| crystal | space group | system | functional | result |
|---|---|---|---|---|
| GaInPAs | Pmm2 | (001) plane strained biaxially by +1.6% | HSE06 | calculated direct band gap 1.058 eV; E_strain 4.020 meV/atom; mean biaxial stress (tension positive) 1.652 GPa |
| NaLiGeTeO6 | R3 | - | PBE0 | calculated direct band gap 6.134 eV |